Calculated properties

Formula  Space group  Method  ρ_calc [g/cm^3]  Energy above the lowest-energy combination of other phases [meV per atom]  Cohesive energy [eV atom⁻¹]  Fermi-level density of states [per eV per atom]
Hf3B2N2  P63/mmc  r2SCAN meta-GGA  12.75  19  7.40  0.14